First-principles data

Within HSE06, O4SiSr2 (space group #62) is found to have a theoretical direct gap Eg^dir of 5.29 eV. K2HgSnTe4 (space group I-42m) was studied in HSE06, where its theoretical direct gap Eg^dir equals 1.37 eV and its theoretical band-gap energy (incl. SOC) equals 0.94 eV. cubic spinel In2O4Zn was studied in HSE06, where its theoretical direct gap Eg^dir equals 2.97 eV. Within HSE06, As10Si7Sr (space group #1) is found to have a theoretical direct gap Eg^dir of 1.50 eV and a theoretical band-gap energy (incl. SOC) of 1.27 eV. Ca2Ga2O2Se3 (space group P-3m1) was studied in PBE0, where its theoretical direct gap Eg^dir equals 1.42 eV, its volumetric mass density equals 4.09 g/cm3 and its signed distance to the hull of all other phases (positive above) equals 59 meV per atom. chalcopyrite MgP2Sn was studied in HSE06, where its theoretical direct gap Eg^dir equals 2.11 eV and its theoretical band-gap energy (incl. SOC) equals 2.09 eV. AlBCdO4 (space group #62) was studied in r2SCAN+rVV10, where its theoretical direct gap Eg^dir equals 3.74 eV. Within HSE06, KO5Sr2Ta (space group #71) is found to have a theoretical direct gap Eg^dir of 4.98 eV.